Computed values

Compound & Symmetry & Theory & Result \\
\hline
MgNi$_4$Pt & F$\bar{4}$3m & Meep, on r²SCAN & wire-grid extinction ratio at 365 nm 27.3 dB; wire-grid transmittance at 365 nm 69 % \\
MgCdZn$_2$O$_4$ & I$\bar{4}$2m & perturbation theory (r²SCAN) & electronic permittivity, as AMSET was given it 4.2 \\
BaBi$_3$O$_6$ & R$\bar{3}$ & r²SCAN+rVV10 & volume 16.7 Å³ per atom \\
PaC & Fm$\bar{3}$m & the Boltzmann equation for a metal (r²SCAN, scaled by Ziman's formula, with PBEsol's spin-orbit correction) & phonon-limited resistivity at 77 K by Ziman's formula in r2SCAN, with any correction for spin-orbit coupling 1.87 μΩ cm \\